With r2SCAN on HSE06 geometries, we obtain for Sn on the Hf site adjacent to Ti on the Hf site in monoclinic HfO₂ (charge -1, spin 1/2, about C1 symmetry, nucleus: Sn with 6 O at 2.02 to 2.20 Å, part of the defect, 3.18 Å from the atom with the most spin) a net spin within the atom's Voronoi cell of 0.007 electrons.
With r2SCAN on HSE06 geometries, we obtain for Si on the Hf site adjacent to an O vacancy in HfZrO₄ (Pc, #7) (polar orthorhombic phase, Hf and Zr in alternate (001) planes, charge +1, spin 1/2, on the O site with 2 Hf and 2 Zr at a mean 2.19 Å, about C1 symmetry, nucleus: Zr with 6 O at 2.06 to 2.27 Å, 3.4 Å from the atom with the most spin) (remark: this charge is never the stable one) a net spin within the atom's Voronoi cell of 0.164 electrons.